At the PET-OMat-S (machine-learned potential) level, HfTiIr4Zn2 (I-4m2, No. 119) ((001)-plane biaxial strain: +1.6%) shows an E(ε) − E(0) of 4.570 meV/atom and a mean in-plane stress σ_∥ (positive = tensile) of 3.281 GPa.
At the PET-OMat-S (machine-learned potential) level, HfCr2In (P4/mmm, No. 123) (remark: not the ground state; without LO-TO splitting) shows a highest Γ-point phonon frequency of 248 cm^-1.
At the PBEsol level, Mo5Cr (C2/m, No. 12) (-0.5% uniaxial deformation along [010]) shows a density of states within about 0.2 eV of the Fermi energy of 0.651 states/eV per atom, an E(ε) − E(0) of 0.514 meV/atom and a uniaxial stress (tension positive) of -2.060 GPa.
According to PBEsol, Pb2Sn2HgTe5 (P1) has a volume of 31 Å³ per atom.
According to PET-OMat-S (machine-learned potential), La2PdGa3 (Fmmm, No. 69) has a volume of 24 Å³ per atom.
According to WC, HfPtGe (P-62m, No. 189) has a theoretical energy gap of 0.0 eV.
At the HSE06 level, Pt2NiGe3 (R3m, No. 160) shows a volume of 17 Å³ per atom.
According to HSE06, Sr3Hf2S7 (I4/mmm, No. 139) (using the Ba3Hf2S7 cell parameters) has a theoretical energy gap of 1.4 eV.
At the PBEsol level, Sc5C (R-3m, No. 166) shows a volume of 21 Å³ per atom.
According to HSE06+D3(BJ), Re3S4Se2 (P3m1, No. 156) has a theoretical energy gap of 0.0 eV.
At the r2SCAN level, ScIn2Se4 (Imma, No. 74) shows a volume of 27 Å³ per atom.
At the MS-B86bl level, Co2Cu3In5 (P3m1, No. 156) (at 16 GPa) shows a density of states within about 0.2 eV of the Fermi energy of 0.473 states/eV per atom, a spin polarization near E_F of -20.04 % and a highest spin moment of any atom of 1.233 Bohr magnetons.